DFT results

GFN1-xTB (tight binding) run on Pb4ZnTeSe4 in I4/m finished: G_Hill = 28.38 GPa, polycrystalline Young's modulus (Hill) = 74.80 GPa, second-order elastic constant C11 = 132.5 GPa, second-order elastic constant C12 = 37.44 GPa, second-order elastic constant C13 = 18.31 GPa, second-order elastic constant C33 = 210.0 GPa
SevenNet-0 (machine-learned potential) run on CaAlGa3O7 in P1 finished: G_Hill = 36.51 GPa, polycrystalline Young's modulus (Hill) = 97.82 GPa, Γ-point frequency of the computational cell's topmost phonon branch = 821.9 cm^-1, formation energy referenced to the C2/c phases of CaGa4O7 and CaAl4O7 = 0.039 meV atom⁻¹, VRH Poisson's ratio = 0.340, polycrystalline P-wave velocity = 6.194 km s⁻¹
DFT (PBEsol) run on MgGeTeO6 in P312 finished: G_Hill = 71.02 GPa, polycrystalline Young's modulus (Hill) = 179.9 GPa, second-order elastic constant C11 = 303.6 GPa, second-order elastic constant C12 = 127.2 GPa, second-order elastic constant C13 = 56.23 GPa
PET-MAD-S 1.6 (machine-learned potential) run on InGa3PSb3 in Amm2 finished: G_Hill = 26.14 GPa, polycrystalline Young's modulus (Hill) = 66.56 GPa, VRH Poisson's ratio = 0.273, Vickers hardness H_V from an empirical formula = 3.947 GPa, polycrystalline P-wave velocity = 3.976 km s⁻¹, v_t (polycrystal) = 2.221 km s⁻¹
EAM (force field) run on Cu2NiPt in P4/mmm finished: G_Hill = 58.97 GPa, polycrystalline Young's modulus (Hill) = 159.5 GPa, second-order elastic constant C11 = 229.3 GPa, second-order elastic constant C12 = 172.0 GPa, second-order elastic constant C13 = 154.8 GPa, second-order elastic constant C33 = 208.1 GPa
PET-MAD-S 1.6 (machine-learned potential) run on HgZn2S2Te in Imm2 finished: G_Hill = 22.50 GPa, polycrystalline Young's modulus (Hill) = 59.89 GPa, VRH Poisson's ratio = 0.331, polycrystalline P-wave velocity = 3.873 km s⁻¹, v_t (polycrystal) = 1.946 km s⁻¹, elastic Debye temperature θ_D = 224.1 K
PET-OMat-S (machine-learned potential) run on SrPtZnAl2 in I4mm finished: G_Hill = 26.14 GPa, polycrystalline Young's modulus (Hill) = 69.16 GPa, second-order elastic constant C11 = 88.54 GPa, second-order elastic constant C12 = 46.87 GPa, second-order elastic constant C13 = 55.05 GPa, second-order elastic constant C33 = 97.74 GPa
DFT (PBEsol) run on Li2Hg2TeSe in C2/m finished: G_Hill = 9.33 GPa, polycrystalline Young's modulus (Hill) = 24.31 GPa, VRH Poisson's ratio = 0.302, polycrystalline P-wave velocity = 2.191 km s⁻¹, v_t (polycrystal) = 1.166 km s⁻¹
DFT (PBEsol) run on CsKLiSb in R3m finished: G_Hill = 5.06 GPa, polycrystalline Young's modulus (Hill) = 12.45 GPa, second-order elastic constant C11 = 27.25 GPa, second-order elastic constant C12 = 6.75 GPa, second-order elastic constant C13 = 4.39 GPa
PET-MAD-S 1.6 (machine-learned potential) run on CdMg4S4Se in R3m finished: G_Hill = 18.30 GPa, polycrystalline Young's modulus (Hill) = 49.49 GPa, second-order elastic constant C11 = 81.49 GPa, second-order elastic constant C12 = 46.15 GPa, second-order elastic constant C13 = 39.16 GPa, second-order elastic constant C33 = 91.08 GPa
DFT (PBEsol) run on LaCuSe2 in C2/m finished: G_Hill = 20.32 GPa, polycrystalline Young's modulus (Hill) = 54.39 GPa, VRH Poisson's ratio = 0.338, polycrystalline P-wave velocity = 3.722 km s⁻¹, v_t (polycrystal) = 1.841 km s⁻¹
PET-OMAD-S (machine-learned potential) run on Ba2CaSi6 in R-3 finished: G_Hill = 34.31 GPa, polycrystalline Young's modulus (Hill) = 85.27 GPa, Γ-point frequency of the computational cell's topmost phonon branch = 418.2 cm^-1, formation energy referenced to the P-3m1 phases of BaSi2 and CaSi2 = 10.17 meV atom⁻¹, VRH Poisson's ratio = 0.243, polycrystalline P-wave velocity = 5.154 km s⁻¹
PET-OMAD-S (machine-learned potential) run on Mg3Ga in Pm-3m finished: G_Hill = 21.19 GPa, polycrystalline Young's modulus (Hill) = 54.12 GPa, second-order elastic constant C11 = 63.22 GPa, second-order elastic constant C12 = 29.04 GPa, second-order elastic constant C44 = 24.47 GPa, VRH Poisson's ratio = 0.277
MACE-MPA-0 (machine-learned potential) run on SrNiAuZn2 in Cmcm finished: G_Hill = 20.36 GPa, polycrystalline Young's modulus (Hill) = 55.11 GPa, Γ-point frequency of the computational cell's topmost phonon branch = 189.9 cm^-1, formation energy referenced to the I4/mmm phases of SrAu2Zn2 and SrNi2Zn2 = -17.95 meV atom⁻¹, VRH Poisson's ratio = 0.353, polycrystalline P-wave velocity = 3.385 km s⁻¹
MACE-MPA-0 (machine-learned potential) run on Cu4Sn2S2TeSe3 in P1 finished: G_Hill = 17.36 GPa, polycrystalline Young's modulus (Hill) = 46.69 GPa, Γ-point frequency of the computational cell's topmost phonon branch = 269.3 cm^-1, formation energy referenced to the Cmc21 phases of Cu2SnSSe2 and Cu2SnSTe2 = 4.320 meV atom⁻¹, VRH Poisson's ratio = 0.345, polycrystalline P-wave velocity = 3.686 km s⁻¹
MACE-MPA-0 (machine-learned potential) run on Ta4TiVN6 in P-6 finished: G_Hill = 92.95 GPa, polycrystalline Young's modulus (Hill) = 251.1 GPa, second-order elastic constant C11 = 398.0 GPa, second-order elastic constant C12 = 258.7 GPa, second-order elastic constant C13 = 182.1 GPa, second-order elastic constant C33 = 482.1 GPa
MACE-MPA-0+D3(BJ) (machine-learned potential) run on NaLa2TaS6 in P21/c finished: G_Hill = 30.50 GPa, polycrystalline Young's modulus (Hill) = 79.32 GPa, Γ-point frequency of the computational cell's topmost phonon branch = 377.7 cm^-1, VRH Poisson's ratio = 0.300, polycrystalline P-wave velocity = 4.602 km s⁻¹, v_t (polycrystal) = 2.458 km s⁻¹
DFT (PBEsol) run on KYTe2 in R-3m finished: G_Hill = 18.29 GPa, polycrystalline Young's modulus (Hill) = 45.62 GPa, second-order elastic constant C11 = 58.47 GPa, second-order elastic constant C12 = 15.90 GPa, second-order elastic constant C13 = 18.75 GPa, second-order elastic constant C33 = 47.28 GPa
PET-OMat-S (machine-learned potential) run on ScCuAg in I4mm finished: G_Hill = 38.40 GPa, polycrystalline Young's modulus (Hill) = 101.2 GPa, second-order elastic constant C11 = 114.8 GPa, second-order elastic constant C12 = 87.73 GPa, second-order elastic constant C13 = 69.01 GPa, second-order elastic constant C33 = 156.3 GPa
DFT (PBEsol) run on Ge2Sn2S3Se in Cm finished: G_Hill = 25.24 GPa, polycrystalline Young's modulus (Hill) = 64.51 GPa, VRH Poisson's ratio = 0.278, polycrystalline P-wave velocity = 3.962 km s⁻¹, v_t (polycrystal) = 2.197 km s⁻¹, elastic Debye temperature θ_D = 259.5 K
PET-MAD-S 1.6 (machine-learned potential) run on Si3Ge2Sn in I-4m2 finished: G_Hill = 41.25 GPa, polycrystalline Young's modulus (Hill) = 103.7 GPa, second-order elastic constant C11 = 131.0 GPa, second-order elastic constant C12 = 33.55 GPa, second-order elastic constant C13 = 49.58 GPa, second-order elastic constant C33 = 111.5 GPa
DFT (PBEsol) run on ordered Hg0.5Zn0.5Se in Pmc21 finished: G_Hill = 19.30 GPa, polycrystalline Young's modulus (Hill) = 51.97 GPa, VRH Poisson's ratio = 0.347, polycrystalline P-wave velocity = 3.445 km s⁻¹, v_t (polycrystal) = 1.669 km s⁻¹, elastic Debye temperature θ_D = 189.9 K
PET-OMat-S (machine-learned potential) run on MoRuNi2 in I4/mmm finished: G_Hill = 109.5 GPa, polycrystalline Young's modulus (Hill) = 284.4 GPa, second-order elastic constant C11 = 341.8 GPa, second-order elastic constant C12 = 205.6 GPa, second-order elastic constant C13 = 173.1 GPa, second-order elastic constant C33 = 331.7 GPa
PET-MAD-S 1.6 (machine-learned potential) run on ScIn3GaN5 in R3m finished: G_Hill = 55.08 GPa, polycrystalline Young's modulus (Hill) = 146.6 GPa, second-order elastic constant C11 = 233.2 GPa, second-order elastic constant C12 = 103.7 GPa, second-order elastic constant C13 = 87.37 GPa, second-order elastic constant C33 = 276.3 GPa
MACE-MPA-0 (machine-learned potential) run on CoPd3Ni4 in P4/mmm finished: G_Hill = 74.72 GPa, polycrystalline Young's modulus (Hill) = 197.3 GPa, second-order elastic constant C11 = 297.4 GPa, second-order elastic constant C12 = 96.82 GPa, second-order elastic constant C13 = 159.9 GPa, second-order elastic constant C33 = 223.7 GPa
PET-OMat-S (machine-learned potential) run on ScCu2GaO4 in P-3m1 finished: G_Hill = 42.96 GPa, polycrystalline Young's modulus (Hill) = 116.9 GPa, second-order elastic constant C11 = 195.7 GPa, second-order elastic constant C12 = 76.37 GPa, second-order elastic constant C13 = 96.88 GPa, second-order elastic constant C33 = 393.0 GPa
MACE-MPA-0 (machine-learned potential) run on Ti6CoSe2 in P-62m finished: G_Hill = 55.57 GPa, polycrystalline Young's modulus (Hill) = 146.3 GPa, second-order elastic constant C11 = 192.0 GPa, second-order elastic constant C12 = 104.1 GPa, second-order elastic constant C13 = 99.29 GPa, second-order elastic constant C33 = 204.9 GPa
PET-MAD-S 1.6 (machine-learned potential) run on K2Ba2BiSb in P-4m2, (1,1) superlattice finished: G_Hill = 10.97 GPa, polycrystalline Young's modulus (Hill) = 27.59 GPa, VRH Poisson's ratio = 0.258, polycrystalline P-wave velocity = 2.910 km s⁻¹, v_t (polycrystal) = 1.661 km s⁻¹, elastic Debye temperature θ_D = 151.6 K
PET-OMat-S (machine-learned potential) run on SrMg2PtGe in I4mm finished: G_Hill = 22.92 GPa, polycrystalline Young's modulus (Hill) = 60.54 GPa, second-order elastic constant C11 = 89.99 GPa, second-order elastic constant C12 = 29.04 GPa, second-order elastic constant C13 = 45.02 GPa, second-order elastic constant C33 = 91.06 GPa
PET-OMAD-S (machine-learned potential) run on HfTa2WC4 in Pmm2 finished: G_Hill = 141.5 GPa, polycrystalline Young's modulus (Hill) = 366.3 GPa, VRH Poisson's ratio = 0.294, polycrystalline P-wave velocity = 5.778 km s⁻¹, v_t (polycrystal) = 3.121 km s⁻¹, elastic Debye temperature θ_D = 465.9 K
PET-OMAD-S (machine-learned potential) run on Ba6ZrSe8 in Fm-3m finished: G_Hill = 20.35 GPa, polycrystalline Young's modulus (Hill) = 51.78 GPa, second-order elastic constant C11 = 81.14 GPa, second-order elastic constant C12 = 16.30 GPa, second-order elastic constant C44 = 14.76 GPa, VRH Poisson's ratio = 0.272
DFT (PBEsol) run on MgZrO3 in R-3c finished: G_Hill = 83.21 GPa, polycrystalline Young's modulus (Hill) = 216.5 GPa, second-order elastic constant C11 = 337.0 GPa, second-order elastic constant C12 = 167.8 GPa, second-order elastic constant C13 = 112.7 GPa, second-order elastic constant C33 = 225.2 GPa